Simulation summary

In4GeS3 (I4/mmm) was studied in r2SCAN-L, where its density of states within about 0.2 eV of the Fermi level equals 0.263 states/eV per atom.

Within PET-OMat-S (machine-learned potential), KICl2 (R-3m) is found to have a formation energy of -1.22 eV per atom.

MgCd3S2Te2 (Pm) was studied in optB88-vdW (remark: doubtful: it includes the strain energy of another functional's geometry), where its formation energy equals -0.71 eV per atom.

In3Ga2AlP6 (C222) was studied in PET-OMAD-S (machine-learned potential), where its lowest optical phonon at the zone centre (negative if imaginary) equals 67.90 cm⁻¹, its mean lattice thermal conductivity at 300 K equals 30.51 W/(m K) and its mean lattice thermal conductivity at 300 K with a single isotope of each element equals 30.90 W/(m K).

BaPdZn2Si (I4mm) was studied in SevenNet-l3i5 (machine-learned potential), where its volume equals 21.4 Å³ per atom.

Ba5In (P4/mmm) was studied in HSE12s, where its volume equals 58.2 Å³ per atom.

Within rSCAN, VZrCN (I41md) (on the lattice of VNbCN) is found to have a calculated band gap of 0.00 eV.

2H-WSe2 (P63/mmc) (-3% uniaxial strain along [0001]) was studied in PET-OMAD-S+D3(BJ) (machine-learned potential), where its energy relative to the unstrained cell equals 5.711 meV/atom and its uniaxial stress, positive in tension equals -3.500 GPa.

Within GGA-PBEsol, MgAl5 (P-62m) (remark: doubtful) is found to have a density of states within about 0.2 eV of the Fermi level of 0.422 states/eV per atom.

Within mTASK, Cs2TiBr4Cl2 (I4/mmm) (remark: doubtful) is found to have an electron effective mass of 3.41 electron masses.

InAl3P3Sb (P3m1) was studied in GGA-PBEsol, where its volume equals 23.7 Å³ per atom.

Within LDA, CuZnScSe3 (Cm) is found to have a volume of 22.4 Å³ per atom.